Computed values

crystal & symmetry & theory & magnetization M [μB/atom] & measured \\
\hline
Mn3O4 & Pbcm & r2SCAN & 0.00 & Mn3O4 (body-centred tetragonal, I41/amd): saturation moment per atom = 0.264 μB \\
AlB2-type YB$_2$ & P6/mmm & r2SCAN & 0.00 & - \\
Mg$_3$LaH$_8$ & Pm$\bar{3}$m & r2SCAN & 0.00 & - \\
MgMo3S4 & P-1 & r2SCAN+rVV10 & 0.00 & - \\